{"formula": "Y2FeAl3", "sg": "R-3m", "xc": "r²SCAN", "DOS spin polarization at E_F [%]": -7}
{"formula": "rhombohedral Y3N2", "sg": "R-3m", "xc": "r²SCAN+rVV10", "DOS spin polarization at E_F [%]": 8}
{"formula": "Mn2NiPd9", "sg": "P4/mmm", "xc": "r²SCAN", "DOS spin polarization at E_F [%]": -45}